[DFT (PBEsol)] rhombohedral Ru4SnSi3 (space group R3): frequency of the lowest Γ-point optical mode (negative values denote imaginary frequencies) = 135.7 cm^-1
[optB88-vdW] germanium selenide, two-dimensional crystal (remark: doubtful: it relaxed to a cell whose proportions differ from the given one's by over 8%): frequency of the lowest Γ-point optical mode (negative values denote imaginary frequencies) = 62.33 cm^-1
[DFT (PBEsol)] TaS2, sheet, +1.5% biaxial strain in its plane: frequency of the lowest Γ-point optical mode (negative values denote imaginary frequencies) = 219.7 cm^-1
[DFT (PBE)] rhombohedral InGaAsSb (space group R3m): frequency of the lowest Γ-point optical mode (negative values denote imaginary frequencies) = 40.10 cm^-1
[MACE-MPA-0 (machine-learned potential)] Sn2BiNbO6 (space group Amm2): frequency of the lowest Γ-point optical mode (negative values denote imaginary frequencies) = 49.55 cm^-1
[r2SCAN meta-GGA] Li3Ag (space group Fm-3m), +0.8% biaxial strain in the (001) plane: frequency of the lowest Γ-point optical mode (negative values denote imaginary frequencies) = 172.0 cm^-1
[PET-OMat-S (machine-learned potential)] monoclinic aluminium sulfide (space group Cc), on the lattice of Ga2S3: frequency of the lowest Γ-point optical mode (negative values denote imaginary frequencies) = 87.87 cm^-1
[SevenNet-0 (machine-learned potential)] monoclinic SiCO4 (space group P2), +3% biaxial strain in the (001) plane: frequency of the lowest Γ-point optical mode (negative values denote imaginary frequencies) = 82.78 cm^-1
[DFT (PBEsol)] orthorhombic YZnPb (space group Imma): frequency of the lowest Γ-point optical mode (negative values denote imaginary frequencies) = -51.69 cm^-1
[SevenNet-0 (machine-learned potential)] rhombohedral Sc2RuBiO6 (space group R3): frequency of the lowest Γ-point optical mode (negative values denote imaginary frequencies) = 95.53 cm^-1
[DFT (PBE)] orthorhombic zirconium silicate (space group Cmmm): frequency of the lowest Γ-point optical mode (negative values denote imaginary frequencies) = 144.3 cm^-1
[DFT (PBE)] GeBi2Te4, two-dimensional crystal, +3% biaxial strain in its plane: frequency of the lowest Γ-point optical mode (negative values denote imaginary frequencies) = -49.60 cm^-1
[PET-MAD-S 1.6 (machine-learned potential)] TiVSiGe (space group Pm): frequency of the lowest Γ-point optical mode (negative values denote imaginary frequencies) = 85.54 cm^-1
[DFT (PBE)] tetragonal PbTiO3 (space group P4mm): frequency of the lowest Γ-point optical mode (negative values denote imaginary frequencies) = 94.90 cm^-1, direction-averaged optical dielectric constant = 6.148, isotropically averaged refractive index n(λ → ∞) = 2.480 [lab value: electronic permittivity = 6.25, refractive index = 2.75 (tetragonal, at 589 nm)]
[DFT-LDA] TlAl2P3 (space group I-4m2): frequency of the lowest Γ-point optical mode (negative values denote imaginary frequencies) = 65.40 cm^-1
[MACE-MPA-0 (machine-learned potential)] trigonal Mo3CrN4 (space group P-3m1): frequency of the lowest Γ-point optical mode (negative values denote imaginary frequencies) = 106.5 cm^-1
[SevenNet-0 (machine-learned potential)] rhombohedral GaBSb2 (space group R3m): frequency of the lowest Γ-point optical mode (negative values denote imaginary frequencies) = 61.95 cm^-1
[DFT (PBE)] Ge9Si (space group R3m): frequency of the lowest Γ-point optical mode (negative values denote imaginary frequencies) = 45.24 cm^-1
[DFT (PBE)] NbZr2O6 (space group Immm): frequency of the lowest Γ-point optical mode (negative values denote imaginary frequencies) = 104.5 cm^-1
[EAM (force field)] Co2AlNi (space group Pmmm): frequency of the lowest Γ-point optical mode (negative values denote imaginary frequencies) = 109.7 cm^-1
[r2SCAN meta-GGA] monoclinic lanthanum disilicate (space group P21/m): frequency of the lowest Γ-point optical mode (negative values denote imaginary frequencies) = 57.05 cm^-1, direction-averaged optical dielectric constant = 3.144, isotropically averaged refractive index n(λ → ∞) = 1.773 [lab value: La2Si2O7 (phase not stated): refractive index = 1.752 (at 589 nm, least principal value)]
[Stillinger-Weber (force field)] trigonal Cd3Hg3SSe5 (space group P3m1): frequency of the lowest Γ-point optical mode (negative values denote imaginary frequencies) = 26.96 cm^-1
[Stillinger-Weber (force field)] CdHgTe2 (space group P-4m2), +2% uniaxial strain along [100], other dimensions held: frequency of the lowest Γ-point optical mode (negative values denote imaginary frequencies) = 63.24 cm^-1
[r2SCAN meta-GGA] hexagonal WC (space group P-6m2): frequency of the lowest Γ-point optical mode (negative values denote imaginary frequencies) = 568.8 cm^-1
[DFT (PBE)] cubic perovskite BTO, +2% biaxial strain in the (001) plane: frequency of the lowest Γ-point optical mode (negative values denote imaginary frequencies) = -314.3 cm^-1
[PET-OMat-S+D3(BJ) (machine-learned potential)] AlB5N5P (space group Cm): frequency of the lowest Γ-point optical mode (negative values denote imaginary frequencies) = 43.48 cm^-1
[MACE-MPA-0 (machine-learned potential)] monoclinic Sr2LaTaN4 (space group C2/m): frequency of the lowest Γ-point optical mode (negative values denote imaginary frequencies) = -240.4 cm^-1
[DFT (PBEsol)] Li2CaSrH6 (space group P4/mmm): frequency of the lowest Γ-point optical mode (negative values denote imaginary frequencies) = 103.0 cm^-1
[SevenNet-l3i5 (machine-learned potential)] trigonal Pb2MgS2Se (space group P-3m1), +1% biaxial strain in the (0001) plane: frequency of the lowest Γ-point optical mode (negative values denote imaginary frequencies) = 39.56 cm^-1
[DFT (PBEsol)] rhombohedral TeSO6 (space group R-3), at 1.5 GPa: frequency of the lowest Γ-point optical mode (negative values denote imaginary frequencies) = 246.4 cm^-1, direction-averaged optical dielectric constant = 6.233, isotropically averaged refractive index n(λ → ∞) = 2.497
[DFT (PBEsol)] orthorhombic Mg3PAs (space group Pmm2), -3% biaxial strain in the (010) plane: frequency of the lowest Γ-point optical mode (negative values denote imaginary frequencies) = 105.9 cm^-1
[MACE-MPA-0 (machine-learned potential)] cubic sodium oxide (space group Pn-3m): frequency of the lowest Γ-point optical mode (negative values denote imaginary frequencies) = -99.81 cm^-1